compound  case  theory  remark  solution energy (taking up rock-salt CaO and giving off rutile TiO2) [eV per Ca]  doping-induced change in the vacuum level difference (dopant-side surface minus opposite surface) [eV]
freestanding rutile-type TiO2 (P42/mnm) nanosheet with (110) faces and a thickness of 6 cation layers  2×1 surface cell, unpassivated surfaces, 1 Ca_Ti and 1 V_O per 38 Å² supercell, dopants in the first (outermost) cation layer  r2SCAN on r2SCAN+rVV10 geometries  not checked against measurements  0.086  -1.03